DFT results

SnPbRbCs [C2/c, No. 15]; r2SCAN meta-GGA; calculated direct gap E_g^dir 1.11 eV